When the (11-20) face of AgAl (space group P-6m2, hexagonal) (thickness t = 4.4 Å) is calculated with PBE (remark: doubtful: it includes the strain energy of another functional's geometry), the surface energy γ is 0.95 J/m2.
When the (110) face of CuRuTi2 (space group P4/mmm, tetragonal) (thickness t = 8.6 Å) is calculated with MACE-MPA-0 (machine-learned potential), the surface energy γ is 1.89 J/m2.
We ran PET-OMat-S (machine-learned potential) on the (11-20) surface of HfZrN2 (space group P-6m2) (9.4 Å film) and found that its surface energy γ is 1.93 J/m2.
When the (0001) face of Co2Mn (space group P-3m1, trigonal) (thickness t = 11.9 Å) is calculated with r2SCAN (remark: doubtful: it includes the strain energy of another functional's geometry), the surface energy γ is 2.41 J/m2.
When the (100) surface of LaIr2Si2 (space group P4/nmm) (6.3 Å film) is calculated with PBEsol, the surface energy γ is 1.73 J/m2.
We ran MACE-MPA-0 (machine-learned potential) on the (110) face of B2 AuZn (space group Pm-3m, cubic) (thickness t = 9.0 Å) and found that its surface energy γ is 0.63 J/m2.
When the (11-20) face of Si2TaTi (space group P-6m2, hexagonal) (thickness t = 5.8 Å) is calculated with PBE (remark: doubtful: it includes the strain energy of another functional's geometry), the surface energy γ is 1.99 J/m2.
When the (0001) face of dhcp cobalt metal (space group P6_3/mmc, hexagonal) (thickness t = 14.1 Å) is calculated with LDA (remark: doubtful: it includes the strain energy of another functional's geometry), the surface energy γ is 2.65 J/m2. Experimentally, Co (phase not stated) has a mean surface energy of 1.95 J/m² (at melting point).
When the (100) surface of Hf2CSi (space group Imm2) (9.3 Å film) is calculated with SevenNet-0 (machine-learned potential), the surface energy γ is 1.94 J/m2.
When the (110) surface of Ta2VC3 (space group I4/mmm) (6.5 Å film) is calculated with PET-OMat-S (machine-learned potential), the surface energy γ is 1.20 J/m2.
When the (100) face of Cu2Zn (space group C2/m, monoclinic) (thickness t = 11.8 Å) is calculated with PET-MAD-S 1.6 (machine-learned potential), the surface energy γ is 1.62 J/m2.
When the (100) surface of SrCaTi2O6 (space group I-42m) (10.9 Å film) is calculated with MACE-MPA-0 (machine-learned potential), the surface energy γ is 0.84 J/m2.